Simulation summary

ferroelectric orthorhombic ZrO2 by PBEsol -> energy relative to the fluorite structure -29.67 meV/atom